Simulation summary

DFT-r2SCAN run on hafnium substituting for zinc together with added hydrogen near the amorphous Al₂O₃/amorphous InGaZn₄O₇ interface, 2.3 Å into the a-InGaZn₄O₇ from interface 1 (remark: one site in one model; this method missed its lab check) finished: d(O-H), q = +3 = 0.988 Å, harmonic ν(O-H) at charge state +3 = 3239 cm-1, O-H stretching-mode wavenumber including anharmonicity, charge state +3 = 2913 cm-1, O-D stretch frequency in the harmonic approximation, charge state +3 = 2358 cm-1, anharmonic O-D stretching frequency, charge state +3 = 2187 cm-1
HSE06 ΔSCF on r2SCAN geometries run on amorphous mixed oxide of indium, gallium and zinc in the atomic proportions 1:1:2, In atom (with a share of the trapped electrons; neighbours O at 2.12, 2.20, 2.26, 2.28 and 2.32 Å; nearest metal Ga at 2.93 Å; 3.22 Å from the defect) at interstitial H (charge -1; as a hydroxyl; nearest metals Zn at 2.3 Å, In at 2.5 Å, In at 2.8 Å, Zn at 2.8 Å and Ga at 3.1 Å) (remark: not checked against measurements; a learned potential made the glass; it may ionize in a larger cell; metals trap two of the electrons, and in HSE06 such forms are almost never as stable as charge +1; includes a lasting rearrangement of the glass; without the cell's charged background, about 0.2 eV higher per unit of positive charge) finished: In 3d binding energy relative to the average for indium in the defect-free film = -0.88 eV
B3LYP-D4/C-PCM run on first transition state for Sn-O bond cleavage by HF with H₃O⁺ in the SnO₂ cluster model Sn(OH)₂F-OSn(OH)₃ in water, 3 further explicit waters, etchant at 1 mol/L, its parts already together, a path on which the metal first binds the new group; at this point: Sn-F forms and 2 H transfers (remark: the vibrations don't confirm a saddle) finished: interatomic distance r(Sn-O) for the bond to the departing group = 2.143 Å, forming Sn–F bond distance = 3.307 Å, forming bond–leaving group bond angle = 90 degrees
RPBE on rescaled r2SCAN geometries run on cubic CoSi (P2₁3, #198), isolated 0.66 nm thick (100) slab, thickness: 12 atomic layers, both terminations: Co/Si, cut 0.87 Å above the next Co/Si layer, top-face adsorbate: H (ordered, 5.2 atoms/nm²), T: 300 K, current: in-plane <100> axis of higher conductance (remark: not checked against measurements) finished: conductance per unit width in the ballistic limit = 3.02 G₀/nm, area-normalized ballistic conductance = 0.351 ×10¹⁵ S/m², area-normalized ballistic conductance relative to bulk = 4.65, σ/σ_bulk in the constant relaxation time approximation with τ = τ_bulk = 4.96, G↑/(G↑ + G↓) in the ballistic limit (↑ = majority spin) = 55 %
r2SCAN+rVV10 run on surface obtained from bare monoclinic HfO₂(-111) by removing 6.9 O per nm² and filling the vacated sites with S, lateral cell area of 1.31 nm² (remark: a rebuilt layer, which a real surface needn't reach) finished: mean net atomic charge (Bader) before modification, surface Hf that gains 1 added S neighbours = 2.70 e, average Bader charge on surface Hf atoms with 1 added S, after surface modification = 2.64 e, mean Hf–O back-bond length before modification, for back bonds that stay intact, surface Hf bonded to 1 of the added S = 2.137 Å, average length of the unbroken Hf–O back bonds after surface modification, for surface Hf atoms with 1 added S attached = 2.114 Å
optB88-vdW//rev-vdW-DF2 run on ring opening of adsorbed cyclo[CCHCHCHCH] to CHCHCHCHC* on W(110) (remark: not checked against measurements) finished: reaction energy at infinite separation of the adsorbed species = -1.03 eV
DFT-PBEsol run on diffusion of the Si vacancy along the coincidence interface of Si-terminated CoSi2(111) with N-terminated WC-type TaN(0001), lattices matched 7:12 by surface cells, in-plane rotation 10.9°, TaN lattice strained to fit by -2.2% and -2.2% (remark: the same calculation in r2SCAN missed its lab check; an idealized interface; a lower structure may exist; the clean interface may be only metastable) finished: migration barrier Em, [-101] direction = 2.49 eV, migration barrier Em, [1-21] direction = 2.49 eV, migration barrier along the easiest direction, referenced to bulk = 0.76 eV, migration barrier in the easiest direction minus the bulk's, plus the segregation energy = -0.92 eV
DFT-PBEsol run on Lu-doped wurtzite AlN with Lu on 8.33% of cation sites, (0001) thin film under -1% biaxial strain, one quasirandom Al₄₄Lu₄N₄₈ supercell (remark: not checked against measurements) finished: static k value perpendicular to the c-axis at fixed strain = 8.56, ε33^S (static) = 10.30